DFT results

[PBE0-D3(BJ)//ωB97X-D3(BJ)] gas-phase dissociative electron attachment e⁻ + Te(NH2)(NEt2) → Te(NH2)⁻ + NEt2 (remark: not checked against measurements): thermochemical reaction threshold ΔE(0 K) = 0.22 eV